[the RPA on formation and cohesion (on r2SCAN's orbitals)] Ti₂RuCu₂ (space group I4/mmm, tetragonal) (remark: from hcp Ti): E_f (RPA) = -0.32 eV per atom
[r2SCAN+rVV10] CoBrF (space group Pmn2₁, orthorhombic): formation energy per atom = -1.3 eV per atom
[G0W0@HSE06 with spin-orbit coupling] ZnSn₂Sb₂ (space group C2/m, monoclinic), start: HSE06: G₀W₀ margin of the topological class = 0.04 eV, signed inversion gap at the G0W0 level (negative when bands are inverted) = -0.04 eV, lasting inversion energy from one-shot GW = -0.04 eV
[r2SCAN] YHfPt₆ (space group R-3m, rhombohedral): mass density = 17.93 g/cm^3, energy relative to the most stable decomposition products = 30 meV atom⁻¹, atomization energy per atom = 6.66 eV per atom, electronic DOS g(E_F) = 0.58 per eV per atom
[r2SCAN+U] Mn₂Au₂O₅ (space group P-3m1, trigonal) (remark: the magnetic order is undecided): magnetic moment per atom = 0.2 μ_B/atom
[r2SCAN] Y₃PdH₅ (space group Pmmm, orthorhombic) (remark: the crystal is unstable): decomposition energy per H₂ released = -0.87 eV per molecule
[HSE06 fit to orders, Monte Carlo] Gd₂Cr₂O₇ (space group I4₁/a, tetragonal), couplings: orders-hse06, transition: Curie, tesla: 5: T_C (HSE06, energy mapping) = 89 K
[r2SCAN] SrRuO₅ (space group Cc, monoclinic): atomic volume = 16 Å³/atom
[r2SCAN] Ho₄Ga₂AlSi₂ (space group C2/m, monoclinic) (remark: 4f moments left out; the magnetic order is undecided): maximum on-site magnetic moment = 0.06 μ_B, J_s = 0.03 T, Fermi-level spin polarization magnitude = 10 %, energy by which FM order is favored over the best competing order = 1 meV per magnetic atom
[r2SCAN+rVV10] WO3 (space group P31c): mass density = 6.58 g/cm^3, energy relative to the most stable decomposition products = 24 meV atom⁻¹, atomization energy per atom = 6.52 eV per atom [experiment: WO3 (P21/c): cohesive energy 6.3217 eV per atom (standard enthalpy of atomisation at 298 K); WO3 (monoclinic, P21/c): density 7.2 g/cm³]
[r2SCAN] BaAg2Se2 (space group I41/amd), (105) surface (remark: perhaps lowered by a distortion): surface formation energy = 0.4 J/m²
[r2SCAN+rVV10] AgBiTeSe (space group R3m): magnetic moment per atom = 0.0 μ_B/atom
[r2SCAN] Sr₃WCr₂MnCu₂ (space group Cmcm, orthorhombic): maximum on-site magnetic moment = 3.95 μ_B, J_s = 0.00 T, Fermi-level spin polarization magnitude = 0.00 %
[HSE06] Ge2SiO6 (space group I-42d): formation energy per atom = -2.1 eV per atom
[r2SCAN+rVV10] Bi₂NbO₅ (space group Immm, orthorhombic): magnetic moment per atom = 0.0 μ_B/atom
[r2SCAN] Hf₂TaC (space group C2/m, monoclinic), treated as non-magnetic: formation energy per atom = -0.5 eV per atom
[r2SCAN] Al₆Ge (space group P2₁/m, monoclinic): formation energy per atom = 0.0 eV per atom
[r2SCAN+rVV10] MgAgBi (space group Pnma), (210) surface: WF = 4.3 eV
[r2SCAN+rVV10] Sc₂SnO₅ (space group P2₁/c, monoclinic): formation energy per atom = -3.1 eV per atom
[r2SCAN] NaSrOsTcO₆ (space group R3, rhombohedral): magnetic moment per atom = 0.0 μ_B/atom
[r2SCAN] Nb₄V₃Mn₁₁ (space group P4/mmm, tetragonal): G-modulus = 65 GPa, modulus of elasticity = 162 GPa
[r2SCAN+U] CoRuO₃ (space group P-1, triclinic): magnetic moment per atom = 0.2 μ_B/atom
[r2SCAN] Mn₂Ir₅AlB₂ (space group P4/mbm, tetragonal): atomic volume = 13 Å³/atom
[PET-MAD, harmonic, on a structure that the potential relaxed and DFT didn't] ZrTi₂C (space group R-3m, rhombohedral): lowest Γ-point optical phonon frequency from a machine-learned potential (negative if imaginary) = 51 1/cm, highest Γ-point phonon frequency without LO-TO splitting (machine-learning potential) = 613 1/cm, MLIP-predicted frequency of the softest cell-doubling mode (negative for an unstable mode) = 28 1/cm, largest imaginary phonon frequency from a machine-learning potential (given as negative, 0 if none) = 0 1/cm, upper limit of the phonon spectrum predicted by an ML potential = 646 1/cm, average phonon frequency from a machine-learning interatomic potential = 302 1/cm